Calculated properties

compound & system & theory & remark & distance from the Ni solute to the nearest Si atom [Å] & distance from the Ni solute to the nearest Ti atom [Å] & distance from the Ni solute to the nearest O atom [Å] & QTAIM charge of the Ni solute [e] & Voronoi volume of the Ni solute [Å3] \\
\hline
substitutional Ni on the Ti site at the coherent C54 TiSi2(001)/O-terminated α-quartz SiO2(0001) interface & most stable site, solute coverage 1 atom/0.59 nm², coincidence of 1:1 surface cells, twist angle 0.1°, in-plane strain in SiO2 of -2.9% and -3.4%, axes ordered a < b < c & r²SCAN & an idealized interface, with no sites tried inside the SiO2 & 2.24 & 2.88 & 2.88 & -0.45 & 13.5 \\